Calculated properties

C₂₄H₁₆N₂ in #8 | r2SCAN+rVV10 | elastic constant (C11) 27.1 GPa | elastic constant (C12) 12.1 GPa | elastic constant (C13) 10.1 GPa | elastic constant (C22) 26.0 GPa | elastic constant (C23) 8.1 GPa | elastic constant (C33) 15.7 GPa